Computed values

[DFT-r2SCAN] RhZn6 (space group Fm-3m): λ at the reflectance dip = 540 nm, reflectance at the dip = 41 %
[DFT-r2SCAN] Y2Sc2Sn2C (space group #139): λ at the reflectance dip = 410 nm, reflectance at the dip = 36 %
[DFT-r2SCAN] YHfPt4Ga2 (space group #187): λ at the reflectance dip = 470 nm, reflectance at the dip = 38 %
[DFT-r2SCAN] ScPdCu4 (space group #216): λ at the reflectance dip = 570 nm, reflectance at the dip = 52 %